Computed values

Calculations on Ir(CH2CHCHCH)Cp adsorbed on Ir(100) with rev-vdW-DF2 yield a shortest bond from adsorbate Ir to surface Ir of 2.67 Å, a minimum adsorbate–surface C–Ir distance of 2.02 Å, a longest Ir–C bond in the adsorbed species of 2.27 Å and a longest carbon-carbon bond length in the adsorbate of 1.48 Å.